## orthorhombic tantalum pentoxide (Ta2O5) in No. 55, +2.4% biaxial strain in (010), no Poisson relaxation
DFT-PBE results
strain energy: 3.159 meV/atom
mean biaxial stress (tension positive): 1.054 GPa

## hexagonal ordered W0.5Mo0.5STe in No. 187, under uniaxial strain of -1% in the [0001] direction
PET-OMAD-S+D3(BJ) (machine-learned potential) results
strain energy: 0.638 meV/atom
uniaxial stress (tension positive): -1.102 GPa

## tetragonal YSc4GaN6 in No. 99, uniaxially strained by +2% along [001], zero transverse strain
SevenNet-l3i5+D3(BJ) (machine-learned potential) results
strain energy: 3.196 meV/atom
uniaxial stress (tension positive): 4.089 GPa

## trigonal TiSnS3Te in No. 156, ε_biax = +0.5% in the (0001) plane
PBE+D3(BJ) results
strain energy: 0.341 meV/atom
mean biaxial stress (tension positive): 0.660 GPa